The reaction [C2H3O2]* + Ru(acac)3 → acac* + [C2H3O2]Ru(acac)2 (Ru(acac)3 = tris(acetylacetonato)ruthenium) at a full inhibitor layer of acetic acid (bound by AcOH + OH* → C2H3O2* + H2O; 3.4 per nm²), less one molecule per cell, on a-SiO₂ with a surface OH coverage of 4.1 per nm² (cell footprint 1.45 nm², gas pressure set to 10 Pa) was studied in transition-state theory on r²SCAN+rVV10 (remark: not checked against measurements; crowded by its periodic images; one patch of a glass that a learned potential made; the slab has a lower form; with estimated vibrations), where its lg(r_net / s⁻¹) per site, competing pathways excluded, T = 150 °C equals -18.9, its lg(r_net / s⁻¹) per site, competing pathways excluded, T = 250 °C equals -16.2 and its lg(r_net / s⁻¹) per site, competing pathways excluded, T = 350 °C equals -14.4. Within transition-state theory on r²SCAN+rVV10, the reaction [C4H11N]* + MoCl5 → [C4H11N]·MoCl5 at a full inhibitor layer of butylamine (bound by BuNH2 → C4H11N*; 1.7 per nm²), less one molecule per cell, on amorphous Si3N4 with 4.3 NH2 and 4.3 NH per nm² (1.16 nm² cell, gas at 10 Pa) (remark: not checked against measurements; its edge-sharing tetrahedra may be unusually reactive; one patch of a glass that a learned potential made; the slab has a lower form; with estimated vibrations) is found to have a lg(r_net / s⁻¹) per site, competing pathways excluded, T = 250 °C of -8.6, a lg(r_net / s⁻¹) per site, competing pathways excluded, T = 400 °C of -4.9 and a lg(r_net / s⁻¹) per site, competing pathways excluded, T = 550 °C of -4.3.